{"formula": "Cu5ZnSe", "sg": "P4/mmm", "xc": "SevenNet-l3i5 (machine-learned potential)", "elastic constant C44 [GPa]": 29.43, "ν (Hill average)": 0.365, "longitudinal acoustic velocity (polycrystalline average) [km/s]": 4.181, "v_t (polycrystal) [km/s]": 1.927, "elastic-constant Debye temperature T_D [K]": 269.0}
{"formula": "ordered PdSe0.5S1.5", "sg": "P-3m1", "xc": "r2SCAN+D3(BJ)", "ρ [g cm⁻³]": 5.974, "mean NN distance [Å]": 2.410, "cell parameter a [Å]": 7.204, "c-axis length [Å]": 4.799, "average distance between Se and its 3 nearest neighbours [Å]": 2.522, "average distance between S and its 3 nearest neighbours [Å]": 2.395}
{"formula": "Ca2PdO4", "sg": "Cmmm", "xc": "M06-SX", "computed band gap [eV]": 3.43}
{"formula": "CdSnZn2Te4", "sg": "C2/m", "case": "+3% biaxial strain in the (010) plane", "xc": "HISS", "remark": "doubtful: this method may have relaxed the cell to another structure than the given one", "cell volume per atom [Å3/atom]": 27.4}
{"formula": "Bi4As2S3", "sg": "P-3m1", "xc": "TM", "harmonic mean of the directional hole effective masses [m0]": 0.245}
{"formula": "CaTl2O2", "sg": "R-3m", "xc": "DFT (LDA)", "lowest q = 0 optical phonon frequency ν_opt (minus sign if imaginary) [cm⁻¹]": 40.63}
{"formula": "MgLaScCd", "sg": "Imm2", "xc": "hybrid DFT (HSE06)", "computed band gap [eV]": 0.00}
{"formula": "MgV2Br6", "sg": "C2/m", "xc": "HSE06+D3(BJ)", "remark": "not the ground state", "largest local spin magnetic moment μ_spin [μ_B]": 2.713}
{"formula": "Zr2PdAl3", "sg": "R-3m", "case": "-1.5% uniaxial strain along [1-100]", "xc": "EAM (force field)", "remark": "doubtful: it relaxed to a cell whose proportions differ from the given one's by over 8%", "lowest q = 0 optical phonon frequency ν_opt (minus sign if imaginary) [cm⁻¹]": 81.25}
{"formula": "Al6P5As", "sg": "P-4m2", "case": "under uniaxial strain of -0.8% in the [001] direction", "xc": "DFT (r2SCAN)", "cell volume per atom [Å3/atom]": 20.8}
{"formula": "LaNb2Ru3", "sg": "P4/mmm", "xc": "hybrid DFT (HSE06)", "near-Fermi-level density of states (DOS, window half-width ≈ 0.2 eV) [states/eV per atom]": 0.512, "Voigt–Reuss–Hill shear modulus [GPa]": 78.01, "isotropic Young's modulus in the Voigt–Reuss–Hill (VRH) scheme [GPa]": 203.7, "elastic constant C11 [GPa]": 337.5, "elastic constant C12 [GPa]": 102.3, "elastic constant C13 [GPa]": 92.46}
{"formula": "KTaP2", "sg": "I-42d", "xc": "DFT (r2SCAN)", "lowest q = 0 optical phonon frequency ν_opt (minus sign if imaginary) [cm⁻¹]": 33.80}
{"formula": "BaYSe2F", "sg": "P4/mmm", "case": "-1% biaxial strain in the (001) plane", "xc": "DFT (r2SCAN)", "cell parameter a [Å]": 5.532, "c-axis length [Å]": 4.365, "ρ [g cm⁻³]": 5.011, "mean NN distance [Å]": 2.684, "d_min(Y–first shell) [Å]": 2.183, "d_max from Y to its first coordination shell [Å]": 2.183}
{"formula": "VAl", "sg": "Cm", "xc": "DFT (r2SCAN)", "near-Fermi-level density of states (DOS, window half-width ≈ 0.2 eV) [states/eV per atom]": 0.714, "direction-averaged ω_p [eV]": 2.676, "ρ_0λ averaged over transport directions [10⁻¹⁶ Ω m²]": 17.95}
{"formula": "chalcopyrite cadmium germanium phosphide", "case": "+0.5% equibiaxial strain in (001)", "xc": "DFT (LDA)", "ΔE vs. the undeformed cell [meV atom⁻¹]": 0.307, "mean in-plane stress σ_∥ (positive = tensile) [GPa]": 0.503}
{"formula": "SrSb2SnO6", "sg": "R3", "xc": "DFT (r2SCAN)", "remark": "doubtful", "lowest q = 0 optical phonon frequency ν_opt (minus sign if imaginary) [cm⁻¹]": 27.68, "average high-frequency dielectric constant": 3.551, "directionally averaged long-wavelength refractive index": 1.884, "birefringence Δn (n_e − n_o)": -0.048}
{"formula": "Mg2HgZnTe4", "sg": "Pmm2", "case": "+0.8% equibiaxial strain in (100)", "xc": "DFT (LDA)", "ΔE vs. the undeformed cell [meV atom⁻¹]": 0.948, "mean in-plane stress σ_∥ (positive = tensile) [GPa]": 0.607}
{"formula": "TlNbO3", "sg": "R3m", "xc": "DFT (r2SCAN)", "ε_s": 28.7}
{"formula": "BaCuGe2", "sg": "R-3m", "case": "at the lattice parameters of BaPdGe2", "xc": "MGGAC", "Fermi-surface average of v_F [10⁵ m/s]": 5.556}
{"formula": "LaRu2SiAs", "sg": "I4mm", "case": "P = 2 GPa", "xc": "DFT (r2SCAN)", "(V − V_0)/V_0 [%]": -1.548}
{"formula": "cubic GeTe", "sg": "Fm-3m", "xc": "r2SCAN+rVV10", "remark": "doubtful: the gap is so narrow that the bands may be crossed or inverted", "computed band gap [eV]": 0.11, "measured": "GeTe (R3m): optical gap 0.8 eV (crystalline, approximate absorption edge, probably Burstein-shifted above the true gap)"}
{"formula": "As4SiS8", "sg": "F-43m", "case": "P = 2 GPa", "xc": "DD-PBE0", "computed band gap [eV]": 1.47}
{"formula": "ordered Si2.5Ge1.5C", "sg": "R3m", "case": "P = 6 GPa", "xc": "hybrid DFT (HSE06)", "cell volume per atom [Å3/atom]": 15.7}
{"formula": "La6Cu3Ni", "sg": "Amm2", "case": "+1% uniaxial strain along [010], other dimensions held", "xc": "DFT-PBEsol", "remark": "doubtful", "near-Fermi-level density of states (DOS, window half-width ≈ 0.2 eV) [states/eV per atom]": 1.105}